| compound | space group | functional | shear modulus [GPa] | Young's modulus [GPa] |
|---|---|---|---|---|
| Rb₂Se₂O₅ | P1, No. 1 | r2SCAN+rVV10 | 11 | 29 |